Calculated properties

Task: estimate the HSE06 result for tetragonal Fe4CoNi15 [P4/mmm] (at 12 gigapascals).
Answer: V/N 10.6 Å3/atom